{"compound": "4H-carborundum", "space_group": "P63mc", "system": "Ir-on-Si substitution, most favourable atomic arrangement for each defect charge", "method": "DFT-HSE06", "remark": "not checked against measurements", "P_min (q = 0), lowest principal value of the elastic dipole tensor P_ij (P > 0 for expansion) [eV]": 6.1, "intermediate eigenvalue of the elastic dipole tensor in charge state 0 (positive for lattice expansion) [eV]": 6.1, "largest eigenvalue of the defect force-dipole tensor at charge 0 (positive when the defect expands the lattice) [eV]": 13.3}